DFT results

| crystal | space group | system | method | remark | result |
|---|---|---|---|---|---|
| B in place of one Si atom 2.5 Å below the Ni/Si-terminated NiSi(111) surface | - | axes b < a < c | RPBE on rescaled rev-vdW-DF2 geometries | the same calculation in rev-vdW-DF2 missed its lab check on pure metals | substitution energy E_sub with BH3 gas minus 3/2 H2 as the B reservoir and solid Si as the Si reservoir 0.47 eV; solute segregation energy (zero at the corresponding site 4.9 Å deep, negative where this site is more stable) -0.05 eV |
| gas-phase dissociation SiCpF2⁻ (rearranged) → SiCpF⁻ (rearranged) + F | - | - | ωB97M-V//ωB97X-D3(BJ) | not checked against measurements | ΔE_diss(0 K) 6.52 eV |
| wurtzite gallium nitride | P63mc | carbon dopant on a gallium site, Δμi = 0 for all elements, relative to the elemental phases | rev-vdW-DF2 with HSE06 band edges | not checked against measurements | E_form (EF at midgap) 3.81 eV; most stable charge state with the Fermi level at midgap 1 e |
| amorphous SiO2 network | - | one H2 molecule, bottleneck of one cell, ring = 7 Si + 7 O, d(bottleneck center–nearest atom) = 2.27 Å in the unperturbed host, guest–host d_min = 2.11 Å for H···O | r²SCAN+rVV10 | a learned potential made the glass | length of the diffusive jump over the energy barrier 4.3 angstrom; max. net displacement of a matrix atom in the diffusion jump 0.1 angstrom; barrier height of that single hop above the higher of its two minima, at coarser numerical settings 0.37 eV; Em of that single hop from its lower-energy site (coarser settings) 0.45 eV |
| nitrogen incorporated in place of oxygen in a low-density amorphous InGaZnO4 network (mass density 5.53 g/cm³) | - | O site with d(O–Ga) = 1.88 Å and d(O–Zn) = 1.96, 2.03, 2.12 Å in the defect-free cell, εF at CBM, μ = ½E(N2) and ½E(O2) | r²SCAN | a learned potential made the glass; not checked against measurements, and a related check on crystals missed; one site in one model | energy required to form the defect in charge state -1 3.70 eV |
| bct indium | - | J ⟂ [1-11] within the (110) surface plane, single crystal, Fuchs-Sondheimer-type diffuse surfaces with p = 0 | r²SCAN + a Boltzmann size-effect model | - | ρ_film (5 nm, 295 K) 18.4 micro-ohm cm; ρ_film (10 nm, 295 K) 14.1 micro-ohm cm; ρ_film (20 nm, 295 K) 11.9 micro-ohm cm |
| Ru2Al3 | I4/mmm | Al vacancy, site of multiplicity 4 and symmetry 4mm | r²SCAN + dilute-defect thermodynamics | this method missed its lab check on diffusion in compounds; uses lower magnetic states in which it wasn't relaxed | effective formation energy at 300 °C in the stoichiometric crystal 2.34 eV; effective defect formation energy E_f,eff from the local Arrhenius slope of concentration at 300 °C, off-stoichiometric with 0.2 at.% excess Al 3.08 eV; effective defect formation energy E_f,eff from the local Arrhenius slope of concentration at 300 °C, off-stoichiometric with 0.2 at.% excess Ru 1.60 eV |
| gaseous SiH3(nPr) | - | name: propylsilane | ωB97X-D3(BJ) | - | zero-point energy correction 3.252 eV |
| SiCl4 adsorbed on the clean, buckled-dimer Si(100)-p(2×2) surface | - | adsorbed as the whole molecule, 0.85 per square nanometre | RPA+rSE@PBEsol//r²SCAN+rVV10 | not checked against measurements; at best metastable, as a reacted form is lower in r2SCAN+rVV10 | binding energy to the surface (negative if bound) -0.40 eV |
| amorphous Si3N4 with 4.3 NH2 and 4.3 NH per nm² | - | WCl5 adsorbed on a full inhibitor layer of acetylacetone (enol) (bound by Hacac + NH2* → C5H7O2* + NH3; 3.4 per nm²), 1.16 nm² cell, gas at 10 Pa | transition-state theory on r²SCAN+rVV10 | not checked against measurements; one patch of a glass that a learned potential made; the slab has a lower form; with estimated vibrations | log10 of the equilibrium fractional coverage of the molecular (non-dissociated) precursor state at 400 °C, ignoring its reactions -2.3 |
| bare, step-free C11b WSi2(101) surface with Si as the terminating layer | - | cleaved so that the top layer lies 0.98 Å above the next layer, (Si), 1×1 cell | LAK + Boltzmann transport | the same calculation in r2SCAN missed its lab check on pure metals | complement of the specularity parameter, 1 - p (0 for specular scattering) 0.464; excess resistivity × film thickness per surface, thick-film limit, mean over current directions 48.72 μΩ cm nm; one surface's contribution to (ρ − ρ0)d in a thick film with current along [010] 4.51 μΩ cm nm; one surface's contribution to (ρ − ρ0)d in a thick film with current along [10-1] 92.34 μΩ cm nm; surface diffuseness 1 − p of the unrelaxed structure (0 = fully specular) 0.462; surface-scattering contribution to the resistivity–thickness product per surface, thick-film limit, for fully diffuse scattering (p = 0) 105.01 μΩ cm nm |
| *NbI5 + *SiI3 → *NbI4 + *SiI4 on Si-terminated NbSi2(10-12) | - | - | optB88-vdW//rev-vdW-DF2 | the same calculation in rev-vdW-DF2 missed its lab check; close to its periodic image, so may depend on the cell's size; further bonds break past the saddle | E_act vs. separately adsorbed reactants 0.54 eV |
| A15 Mo3Al | Pm-3n | - | LAK | not checked against measurements | ρ₀λ product (constant mean free path approximation) 14.0 ×10⁻¹⁶ Ω m² |
| reaction SiHF2Cl(g) + e⁻ → SiF2Cl⁺(g) + H(g) + 2e⁻ | - | - | CCSD(T)//ωB97X-D3(BJ) | not checked against measurements | thermodynamic threshold energy at 0 K 12.69 eV |
| PF3 adsorbed on Rh(111) precovered with 6.0 O per nm² | - | 1.01 nm² cell | optB88-vdW//rev-vdW-DF2 | the same calculation in rev-vdW-DF2 missed its lab check on clean surfaces | ΔE_ads (negative for stable adsorption) -1.76 eV; ΔΔE_ads vs. clean surface (positive = weaker binding) 0.05 eV |
| MoOCl(ads) → MoO(ads) + Cl(ads) on Si-terminated tetragonal MoSi2(112) | - | - | optB88-vdW//rev-vdW-DF2 | the same calculation in rev-vdW-DF2 missed its lab check | activation barrier relative to the adsorbed reactant 0.75 eV |
| rutile-type TiO2 with 1 Ca on the Ti sublattice and 2 F on the O sublattice per 8-formula-unit cell | - | lowest-energy arrangement identified, zero stress, space group P1, ideal rutile cell setting with a ≤ b | PBEsol | not checked against measurements | unit-cell dimension a 4.659 angstrom; cell length b 4.674 angstrom; unit cell parameter c 3.018 angstrom; V/Z 32.85 Å³; largest deviation of α, β or γ from 90° 1.0 degrees |
| Fd-3m Ge_(1−x)P_x with x = 0.781% (3.4×10²⁰ substitutional P atoms per cm³) | - | periodic neutral impurities, r2SCAN lattice of the undoped host, spin-orbit coupling neglected, conduction band minimum taken at the L point | r²SCAN | not checked against measurements | energy of the zone-centre electron valley measured from the conduction-band edge, without doping -0.062 eV; Γ-valley energy relative to the conduction band edge (doped minus undoped) -0.016 eV; height of the valley at 0.81 of the Γ-to-X distance above the bottom of the conduction band in the pure host 0.346 eV; doped-minus-undoped energy of the conduction valley at fraction 0.81 along Γ–X, each referenced to its own band edge 0.006 eV |
| missing O atom near the interface of amorphous Al2O3 with amorphous In3GaZn2O8 | - | 6.7 Å into the amorphous In3GaZn2O8 from interface 2, total charge +2, reaction: H in the O vacancy + H on a nearby anion → the vacancy + H2 | HSE06 + transition-state theory with a kT/h prefactor | one path at one site in one model; an end point may not be fully relaxed; not checked against measurements | order of magnitude, log10(k/s⁻¹), of the forward rate with zero-point vibrational energy correction at 125 °C 9.5; order of magnitude, log10(k/s⁻¹), of the forward rate with zero-point vibrational energy correction at 400 °C 11.1 |
| thermal ALD of Ru on Ru(0001) from Ru(Me-amd)2(CO)2, then CH3CH2I, then H2 | - | doses: 10 Pa for 2 s then 100 Pa for 10 s then 100 Pa for 10 s, with 5 s purges, Me-amd: N,N'-dimethylacetamidinate | a mean-field microkinetic model on r²SCAN+rVV10//rev-vdW-DF2 (worse than guessing on published processes) | this model missed its lab check; the model has no sink for the precursor's carbon, so any that stays limits growth; no sign that the precursor is stable | upper temperature limit of the ALD window (scanned from 50 to 400 °C) 400 °C |
| SiF3N(CH3)2 adsorbed on Si-terminated IrSi(011) (axes b < a < c) | - | - | detailed balance with unit sticking on optB88-vdW//rev-vdW-DF2 | the same calculation in rev-vdW-DF2 missed its lab check on binding energies | common logarithm of the desorption rate coefficient k_des in s⁻¹ at 200 °C 8.3; common logarithm of the desorption rate coefficient k_des in s⁻¹ at 300 °C 10.0; common logarithm of the desorption rate coefficient k_des in s⁻¹ at 400 °C 11.1 |
| wet-etch step in which F⁻(aq) cleaves the Si-Si bond of SiH(GeH3)2-SiH3 (cluster model of SiGe) | - | microsolvated by 3 extra waters, 1 mol/L etchant, associative route | LC-ωPBE-D3(BJ)/SMD//B3LYP-D4 | this method missed its lab check; the change with temperature is unreliable | log10(k_Eyring/s⁻¹) per bond at 80 °C with 1 mol/L etchant -8.3 |
| adsorbate-free Mo (110) facet | - | surface Mo atom (bonded to 10 Mo, and to Cl and Ta of the adsorbate; 0.1 Å above the adsorbate-free surface's top heavy atom; one of 4 alike) beside reacted TaCl5 (split into Cl3Ta (on Mo) and 2 × Cl (on Mo)), surface coverage 0.89 nm⁻² | r²SCAN on r²SCAN+rVV10 geometries | other products may be lower | atoms-in-molecules (AIM) charge on Mo in the ground state 0.09 e; Bader charge of Mo with the core hole (hole charge included) -0.36 e; CLS_max − CLS_min for Mo 3d5/2 over like atoms (initial state) 0.28 eV |
| CH3C(O)CHC(CH2)O(ads) → CH2C(O)CHC(CH2)O(ads) + H(ads) on Si-terminated PtSi(011) (axes b < a < c) | - | - | RPBE//rev-vdW-DF2 | not checked against measurements | reaction energy at infinite separation of the adsorbed species -0.14 eV |